Computed values

| Compound | Theory | Remark | Thermodynamic threshold energy at 0 K [eV] |
|---|---|---|---|
| the gas-phase dissociative ionization e⁻ + Nb(OMe) → Nb + OCH3⁺ (rearranged) + 2 e⁻ | CCSD(T)//ωB97X-D3(BJ) | not checked against measurements | 11.46 |